Computed values

formula; case; theory; remark; reaction energy (from the separated reactants to the adsorbed products) [eV]; reaction energy (from the separated reactants to the separated products) [eV]
amorphous SiO2 with 4.1 OH per nm²; "reaction Ru(PhEt)(Et-chd) → Ru(PhEt)* + Et-chd (Ru(PhEt)(Et-chd) = (1-ethyl-1,4-cyclohexadiene)(ethylbenzene)ruthenium) at a full inhibitor layer of bis(dimethylamino)dimethylsilane (bound by SiMe2(NMe2)2 + H* → SiC4H12N* + C2H7N; 2.1 per nm²), less one molecule per cell,, 1.45 nm² cell"; r2SCAN+rVV10; "not checked against measurements; one patch of a glass that a learned potential made; other bonds change too; the reference layer relaxed to a lower form; the slab has a lower form"; 0.82; 2.49